First-principles data

FeCrF5 (P-1) by r2SCAN+U -> N_v at 300 K 1.7e+21 cm^-3, E(VB) − E(VB−1) in the spin channel of the valence-band maximum 0.02 eV, absolute energy difference between the majority- and minority-spin VBMs 1.17 eV
OsRuSrO₆ (P312, no. 149) by DFT-r2SCAN -> N_v at 300 K 2.3e+19 cm^-3, E(VB) − E(VB−1) in the spin channel of the valence-band maximum 0.48 eV, absolute energy difference between the majority- and minority-spin VBMs 0.67 eV
Pa₂BrCl₈ (C2/m, no. 12) by r2SCAN+rVV10 -> N_v at 300 K 8.7e+20 cm^-3, E(VB) − E(VB−1) in the spin channel of the valence-band maximum 2.42 eV, absolute energy difference between the majority- and minority-spin VBMs 2.47 eV
MnHg₂KBr₈ (P1̄, no. 2) by r2SCAN+U+rVV10 -> N_v at 300 K 8.8e+19 cm^-3, E(VB) − E(VB−1) in the spin channel of the valence-band maximum 0.22 eV, absolute energy difference between the majority- and minority-spin VBMs 0.28 eV